Computed values

## Zn<sub>3</sub>InAlSe<sub>6</sub> in R3, electron carriers
r²SCAN+SOC results
maximum power factor per unit relaxation time (PF/τ) at 300 K: 1.7 ×10¹⁰ W/(m K² s)
maximum power factor per unit relaxation time (PF/τ) at 600 K: 4.5 ×10¹⁰ W/(m K² s)
maximum power factor per unit relaxation time (PF/τ) at 900 K: 9.7 ×10¹⁰ W/(m K² s)

## ordered Sr<sub>2.5</sub>Ca<sub>0.5</sub>AlO<sub>4</sub>F in Fmm2, electron carriers
HSE06+SOC results
maximum power factor per unit relaxation time (PF/τ) at 300 K: 2.6 ×10¹⁰ W/(m K² s)
maximum power factor per unit relaxation time (PF/τ) at 600 K: 7.1 ×10¹⁰ W/(m K² s)
maximum power factor per unit relaxation time (PF/τ) at 900 K: 13 ×10¹⁰ W/(m K² s)

## YMgTl in P-62m, free holes
HSE06+SOC results
maximum power factor per unit relaxation time (PF/τ) at 300 K: 3.8 ×10¹⁰ W/(m K² s)
maximum power factor per unit relaxation time (PF/τ) at 600 K: 9.2 ×10¹⁰ W/(m K² s)
maximum power factor per unit relaxation time (PF/τ) at 900 K: 15 ×10¹⁰ W/(m K² s)

## AgAlSiO<sub>4</sub> in I-4, free holes
HSE06+SOC results
remark: The holes are so heavy that they may hop rather than move in bands, which the calculation assumes
maximum power factor per unit relaxation time (PF/τ) at 300 K: 21 ×10¹⁰ W/(m K² s)
maximum power factor per unit relaxation time (PF/τ) at 600 K: 23 ×10¹⁰ W/(m K² s)
maximum power factor per unit relaxation time (PF/τ) at 900 K: 20 ×10¹⁰ W/(m K² s)

## DyRh3Si2 in #191, electron carriers
r²SCAN+SOC results
remark: The undoped crystal's own electrons and holes change the coefficient by 10 μV/K or more up to 10²¹ per cm³ at 300 K, up to 10²¹ at 600 K and up to 10²¹ at 900 K, and the second set's often at heavier doping and lower temperature too. Those values hang on the overlap, and on giving electrons and holes the same relaxation time
maximum power factor per unit relaxation time (PF/τ) at 300 K: 1.3 ×10¹⁰ W/(m K² s)
maximum power factor per unit relaxation time (PF/τ) at 600 K: 3.0 ×10¹⁰ W/(m K² s)
maximum power factor per unit relaxation time (PF/τ) at 900 K: 3.9 ×10¹⁰ W/(m K² s)

## Ba<sub>3</sub>In<sub>4</sub>O<sub>9</sub> in R32, electron carriers
r²SCAN+SOC results
maximum power factor per unit relaxation time (PF/τ) at 300 K: 2.2 ×10¹⁰ W/(m K² s)
maximum power factor per unit relaxation time (PF/τ) at 600 K: 6.0 ×10¹⁰ W/(m K² s)
maximum power factor per unit relaxation time (PF/τ) at 900 K: 11 ×10¹⁰ W/(m K² s)

## CaAgBiF6 in P42nm, electrons
HSE06+SOC results
remark: The electrons are so heavy that they may hop rather than move in bands, which the calculation assumes
maximum power factor per unit relaxation time (PF/τ) at 300 K: 10 ×10¹⁰ W/(m K² s)
maximum power factor per unit relaxation time (PF/τ) at 600 K: 13 ×10¹⁰ W/(m K² s)
maximum power factor per unit relaxation time (PF/τ) at 900 K: 11 ×10¹⁰ W/(m K² s)

## BaZnSbF in P4/nmm, electron carriers
r²SCAN+SOC results
remark: The undoped crystal's own electrons and holes change the coefficient by 10 μV/K or more up to 10²⁰ per cm³ at 300 K, up to 10²⁰ at 600 K and up to 10²⁰ at 900 K, and the second set's often at heavier doping and lower temperature too. Those values, of which some even have their sign reversed, hang on the gap, and on giving electrons and holes the same relaxation time. r2SCAN can close a real gap
maximum power factor per unit relaxation time (PF/τ) at 300 K: 2.4 ×10¹⁰ W/(m K² s)
maximum power factor per unit relaxation time (PF/τ) at 600 K: 1.6 ×10¹⁰ W/(m K² s)
maximum power factor per unit relaxation time (PF/τ) at 900 K: 3.2 ×10¹⁰ W/(m K² s)

## Ba<sub>2</sub>LaSbO<sub>6</sub> in C2/m, electron carriers
HSE06+SOC results
largest ratio of power factor to scattering time at 300 K with a thermopower of at least 100 μV/K in magnitude: 6.2 ×10¹⁰ W/(m K² s)

## YCu2InO4 in P-3m1, electrons
r²SCAN+SOC results
remark: The undoped crystal's own electrons and holes change the coefficient by 10 μV/K or more up to 10¹⁸ per cm³ at 900 K, and the second set's often at heavier doping and lower temperature too. Those values hang on the gap, and on giving electrons and holes the same relaxation time. r2SCAN usually makes a gap too narrow. HSE06 gives these bands a gap of 1.89 eV
maximum power factor per unit relaxation time (PF/τ) at 300 K: 3.8 ×10¹⁰ W/(m K² s)
maximum power factor per unit relaxation time (PF/τ) at 600 K: 9.1 ×10¹⁰ W/(m K² s)
maximum power factor per unit relaxation time (PF/τ) at 900 K: 14 ×10¹⁰ W/(m K² s)

## orthorhombic strontium hafnate in Pnma, electron carriers
HSE06+SOC results
largest ratio of power factor to scattering time at 300 K with a thermopower of at least 100 μV/K in magnitude: 7.5 ×10¹⁰ W/(m K² s)
largest ratio of power factor to scattering time at 600 K with a thermopower of at least 100 μV/K in magnitude: 29 ×10¹⁰ W/(m K² s)

## double perovskite barium yttrium tantalate in Fm-3m, electron carriers
HSE06+SOC results
maximum power factor per unit relaxation time (PF/τ) at 300 K: 18 ×10¹⁰ W/(m K² s)
maximum power factor per unit relaxation time (PF/τ) at 600 K: 54 ×10¹⁰ W/(m K² s)
maximum power factor per unit relaxation time (PF/τ) at 900 K: 91 ×10¹⁰ W/(m K² s)

## Bi<sub>2</sub>B<sub>8</sub>O<sub>15</sub> (bismuth octaborate) in P-1, free holes
r²SCAN+SOC results
maximum power factor per unit relaxation time (PF/τ) at 300 K: 3.2 ×10¹⁰ W/(m K² s)
maximum power factor per unit relaxation time (PF/τ) at 600 K: 5.9 ×10¹⁰ W/(m K² s)
maximum power factor per unit relaxation time (PF/τ) at 900 K: 9.0 ×10¹⁰ W/(m K² s)

## monoclinic Cu<sub>2</sub>SiS<sub>3</sub> in Cc, free holes
r²SCAN+SOC results
remark: The undoped crystal's own electrons and holes change the coefficient by 10 μV/K or more up to 10¹⁹ per cm³ at 900 K, and the second set's often at heavier doping and lower temperature too. Those values hang on the gap, and on giving electrons and holes the same relaxation time. r2SCAN usually makes a gap too narrow. HSE06 gives these bands a gap of 1.75 eV
maximum power factor per unit relaxation time (PF/τ) at 300 K: 8.2 ×10¹⁰ W/(m K² s)
maximum power factor per unit relaxation time (PF/τ) at 600 K: 25 ×10¹⁰ W/(m K² s)
maximum power factor per unit relaxation time (PF/τ) at 900 K: 39 ×10¹⁰ W/(m K² s)

## TbCu4In in F-43m, electrons
HSE06 hybrid DFT results
maximum power factor per unit relaxation time (PF/τ) at 300 K: 3.5 ×10¹⁰ W/(m K² s)
maximum power factor per unit relaxation time (PF/τ) at 600 K: 17 ×10¹⁰ W/(m K² s)
maximum power factor per unit relaxation time (PF/τ) at 900 K: 40 ×10¹⁰ W/(m K² s)

## Au<sub>3</sub>GeP<sub>7</sub> in P2<sub>1</sub>/m, electron carriers
HSE06+SOC results
maximum power factor per unit relaxation time (PF/τ) at 300 K: 3.7 ×10¹⁰ W/(m K² s)
maximum power factor per unit relaxation time (PF/τ) at 600 K: 11 ×10¹⁰ W/(m K² s)
maximum power factor per unit relaxation time (PF/τ) at 900 K: 18 ×10¹⁰ W/(m K² s)

## GaOF in P41212, electrons
r²SCAN+SOC results
maximum power factor per unit relaxation time (PF/τ) at 300 K: 2.5 ×10¹⁰ W/(m K² s)
maximum power factor per unit relaxation time (PF/τ) at 600 K: 7.1 ×10¹⁰ W/(m K² s)
maximum power factor per unit relaxation time (PF/τ) at 900 K: 13 ×10¹⁰ W/(m K² s)

## ordered Zr<sub>0.75</sub>Ti<sub>0.25</sub>S<sub>2</sub> in R-3m, electron carriers
HSE06+SOC results
largest ratio of power factor to scattering time at 300 K with a thermopower of at least 100 μV/K in magnitude: 11 ×10¹⁰ W/(m K² s)

## ScAlCO in R-3m, free holes
HSE06+SOC results
maximum power factor per unit relaxation time (PF/τ) at 300 K: 12 ×10¹⁰ W/(m K² s)
maximum power factor per unit relaxation time (PF/τ) at 600 K: 23 ×10¹⁰ W/(m K² s)
maximum power factor per unit relaxation time (PF/τ) at 900 K: 33 ×10¹⁰ W/(m K² s)

## Te<sub>4</sub>O<sub>9</sub> in R-3, electron carriers
r²SCAN+SOC results
maximum power factor per unit relaxation time (PF/τ) at 300 K: 4.7 ×10¹⁰ W/(m K² s)
maximum power factor per unit relaxation time (PF/τ) at 600 K: 12 ×10¹⁰ W/(m K² s)
maximum power factor per unit relaxation time (PF/τ) at 900 K: 17 ×10¹⁰ W/(m K² s)

## Pd<sub>2</sub>Sb in Cmc2<sub>1</sub>, electron carriers
r²SCAN+SOC results
remark: The undoped crystal's own electrons and holes change the coefficient by 10 μV/K or more up to 10²¹ per cm³ at 300 K, up to 10²¹ at 600 K and up to 10²¹ at 900 K, and the second set's often at heavier doping and lower temperature too. Those values, of which some even have their sign reversed, hang on the overlap, and on giving electrons and holes the same relaxation time. HSE06 gives these bands no gap
maximum power factor per unit relaxation time (PF/τ) at 300 K: 0.079 ×10¹⁰ W/(m K² s)

## ordered Zr<sub>0.5</sub>Ti<sub>0.5</sub>O<sub>2</sub> in P2/c, free holes
r²SCAN+SOC results
maximum power factor per unit relaxation time (PF/τ) at 300 K: 15 ×10¹⁰ W/(m K² s)
maximum power factor per unit relaxation time (PF/τ) at 600 K: 41 ×10¹⁰ W/(m K² s)
maximum power factor per unit relaxation time (PF/τ) at 900 K: 55 ×10¹⁰ W/(m K² s)

## Ag<sub>2</sub>In<sub>2</sub>SiS<sub>6</sub> in Cc, electron carriers
HSE06+SOC results
maximum power factor per unit relaxation time (PF/τ) at 300 K: 2.0 ×10¹⁰ W/(m K² s)
maximum power factor per unit relaxation time (PF/τ) at 600 K: 5.5 ×10¹⁰ W/(m K² s)
maximum power factor per unit relaxation time (PF/τ) at 900 K: 9.8 ×10¹⁰ W/(m K² s)

## Ta<sub>4</sub>Co<sub>5</sub>As<sub>5</sub> in I-4, electron carriers
HSE06+SOC results
maximum power factor per unit relaxation time (PF/τ) at 300 K: 22 ×10¹⁰ W/(m K² s)
maximum power factor per unit relaxation time (PF/τ) at 600 K: 50 ×10¹⁰ W/(m K² s)
maximum power factor per unit relaxation time (PF/τ) at 900 K: 73 ×10¹⁰ W/(m K² s)